{"compound": "K2WO4", "space_group": "C2/m", "experiment": "formation enthalpy -1581 kJ/mol", "method": "HSE06", "formation energy [eV/atom]": -2.21}
{"compound": "wurtzite cadmium selenide", "space_group": "P63mc, hexagonal", "experiment": "band gap 1.74 eV (hexagonal)", "method": "PBE+D3", "calculated least direct gap [eV]": 0.63}
{"compound": "calcite-type vanadium borate", "space_group": "R-3c, rhombohedral", "method": "PBEsol", "formation energy [eV/atom]": -2.37}
{"compound": "ZrCl3", "space_group": "P63/mcm", "method": "HSEsol", "spin moment of Zr [μB]": 0.24}